DFT results

diffusion of chlorine along the Σ3 (112)[11̄0] symmetrical tilt grain boundary in face-centered cubic iridium by RPBE (remark: the same calculation in r2SCAN missed its lab check) -> energy difference between substitutional Cl and the most stable state of Cl there 0.00 eV, energy of the Cl_Ir–V_Ir pair relative to the most stable Cl state there 0.52 eV, energy of interstitial or interstitialcy Cl above the most favourable Cl configuration there 1.95 eV
Cl diffusion along the coincidence interface of Ir(111) with Si-terminated 3C-SiC(111), coincidence-site match of 4:3 surface cells, θ = 30°, SiC strain 1.9%, 1.9% by r²SCAN (remark: this method missed its lab check; an idealized interface) -> energy difference between substitutional Cl and the most stable state of Cl there 0.56 eV, energy of the Cl_Ir–V_Ir pair relative to the most stable Cl state there 0.00 eV
grain boundary diffusion of Cl along the Σ5 (310)[001] symmetric tilt grain boundary in fcc Ag by RPBE (remark: the same calculation in r2SCAN missed its lab check) -> energy difference between substitutional Cl and the most stable state of Cl there 0.00 eV, energy of the Cl_Ag–V_Ag pair relative to the most stable Cl state there 0.07 eV, energy of interstitial or interstitialcy Cl above the most favourable Cl configuration there 0.24 eV
Cl diffusion along the symmetrical [11̄0] tilt boundary (Σ = 3, (112) boundary plane) in body-centred cubic W by r²SCAN (remark: this method missed its lab check) -> energy difference between substitutional Cl and the most stable state of Cl there 0.00 eV, energy of the Cl_W–V_W pair relative to the most stable Cl state there 1.44 eV